InGa2As3 (I-4m2), (100) surface, 8.3 Å film; GGA-PBE; specific surface energy 0.51 J/m²
AlAs2B2P (P3m1); GGA-PBEsol; density of states within about 0.4 eV of the Fermi energy 0.118 states/eV per atom